Simulation summary

Compound & Symmetry & Case & Functional & Remark & Result \\
\hline
ceria (cerium dioxide) & Fm-3m & Er atom occupying a Ce lattice site (ErCe) & DD-RSH-CAM & - & distance from the Er atom to its nearest neighbour, O (charge +3) 2.19 Å; displacement of the Er atom from the lattice site (charge +3) 0.41 Å; distance from the Er atom to its nearest neighbour, O (charge +2) 2.20 Å; displacement of the Er atom from the lattice site (charge +2) 0.37 Å; distance from the Er atom to its nearest neighbour, O (charge +1) 2.25 Å; displacement of the Er atom from the lattice site (charge +1) 0.26 Å \\
initially clean, unterminated 4H-SiC(11-20) after adsorbing 29.8 nm⁻² of F & - & removal of one surface atom as SiF4(g), 1.07 nm² cell & HSE06//r2SCAN+rVV10 & not checked against measurements; a rebuilt layer, which a real surface needn't reach; an upper bound & removal energy (at the easiest site found, with any ligands taken from the surface) -1.56 eV \\
corundum (aluminum oxide) & - & Te atom occupying an O lattice site (TeO), net spin 1 μB at charge +3 and 0 μB at charge +2, in a metastable form at charge +2 & DD-r2SCAN & one charge is never the lowest (negative U); such barriers missed their lab check, and real ones can be far lower & Marcus capture barrier (electron capture at charge +3) 2.23 eV; Marcus capture barrier (hole capture at charge +2) 1.39 eV \\
amorphous GeSe2 & - & reaction Se-Se + H2S → Se-SH + H-Se of one molecule with one Se-Se bond, at one 2.34 Å bond picked for a low transition state and for a low product, with the attacked Se bonded to 1 Se and 1 Ge, and the leaving Se to 1 Se and 1 Ge at an angle of 101° to the bond, before the molecule comes & r2SCAN+rVV10 & a learned potential made the glass & Bader charge of the attacked Se -0.24 e; Bader charge of the leaving Se -0.21 e \\